WMo2Si6 in C222, (001) surface, 19.7 Å film | SCAN | work function: 4.21 eV